Calculated properties

gas-phase dissociative ionization e⁻ + SiH2(iBu) → SiH(iBu) + H⁺ + 2 e⁻; r2SCAN-D4//ωB97X-D3(BJ) (remark: not checked against measurements); thermochemical reaction threshold ΔE(0 K): 16.72 eV
gas-phase reaction e + TeO2Br2 → TeO2Br + Br⁺ + 2e; r2SCAN-D4//ωB97X-D3(BJ) (remark: not checked against measurements); thermochemical reaction threshold ΔE(0 K): 13.46 eV
the gas-phase dissociative ionization e⁻ + Te(NHMe)2 → Te(NHMe) + NHMe⁺ (rearranged) + 2 e⁻; ωB97M-V//ωB97X-D3(BJ) (remark: not checked against measurements); thermochemical reaction threshold ΔE(0 K): 7.95 eV
gas-phase dissociative electron attachment e⁻ + Mo(CO)4(SMe2) → Mo(CO)3(SMe2)⁻ + CO; r2SCAN-D4//ωB97X-D3(BJ) (remark: not checked against measurements); thermochemical reaction threshold ΔE(0 K): 0.63 eV
gas-phase dissociative ionization e⁻ + ZnMe(O2CH) → ZnMe + O2CH⁺ (rearranged) + 2 e⁻; ωB97M-V//ωB97X-D3(BJ) (remark: not checked against measurements); thermochemical reaction threshold ΔE(0 K): 12.13 eV
PI⁻ + I dissociation channel of electron attachment to an isolated PI2 molecule; PBE0-D3(BJ)//ωB97X-D3(BJ) (remark: not checked against measurements); thermochemical reaction threshold ΔE(0 K): 0.74 eV
process e⁻ + GaCl2(OH2) → GaCl2⁻ + H2O (DEA, gas phase); ωB97M-V//ωB97X-D3(BJ) (remark: not checked against measurements); thermochemical reaction threshold ΔE(0 K): -2.52 eV
gas-phase reaction e + MoH(CO)2 → Mo(CO)2 + H⁺ + 2e; PBE0-D3(BJ)//ωB97X-D3(BJ) (remark: not checked against measurements; a ground state's spin is unsure); thermochemical reaction threshold ΔE(0 K): 16.34 eV
gas-phase dissociative electron attachment e⁻ + MoO2(Me-amd)2 → MoO2(Me-amd) + Me-amd⁻, Me-amd: N,N'-dimethylacetamidinato; ωB97M-V//ωB97X-D3(BJ) (remark: not checked against measurements); thermochemical reaction threshold ΔE(0 K): 1.07 eV
gas-phase reaction e + SiCl3(OH) → SiCl2(OH) + Cl⁺ + 2e; CCSD(T)//ωB97X-D3(BJ) (remark: not checked against measurements); thermochemical reaction threshold ΔE(0 K): 17.71 eV
the gas-phase ion-pair formation e⁻ + AlMe3(OH2) → AlMe3⁻ + H2O⁺ + e⁻; r2SCAN-D4//ωB97X-D3(BJ) (remark: not checked against measurements); thermochemical reaction threshold ΔE(0 K): 12.99 eV
gas-phase reaction e + V(O)H → VO + H⁺ + 2e; CCSD(T)//ωB97X-D3(BJ) (remark: not checked against measurements; some of this molecule's thresholds have a large triples correction); thermochemical reaction threshold ΔE(0 K): 16.11 eV
gas-phase DEA reaction ScOBr + e⁻ → ScO + Br⁻; ωB97M-V//ωB97X-D3(BJ) (remark: not checked against measurements); thermochemical reaction threshold ΔE(0 K): 0.93 eV
gas-phase dissociative electron attachment e⁻ + InCpMe → InCp⁻ (rearranged) + CH3; B2GP-PLYP-D3(BJ)//ωB97X-D3(BJ) (remark: not checked against measurements); thermochemical reaction threshold ΔE(0 K): 0.28 eV
the gas-phase dissociative electron attachment e⁻ + TaFCl → TaF + Cl⁻; B2GP-PLYP-D3(BJ)//ωB97X-D3(BJ) (remark: not checked against measurements; a ground state's spin is unsure; spin-contaminated); thermochemical reaction threshold ΔE(0 K): 1.54 eV
dissociative electron ionisation of an isolated Mo(C6H6)2 molecule into Mo(C6H6)⁺, neutral C6H6 and 2 outgoing electrons; r2SCAN-D4//ωB97X-D3(BJ) (remark: not checked against measurements); thermochemical reaction threshold ΔE(0 K): 9.34 eV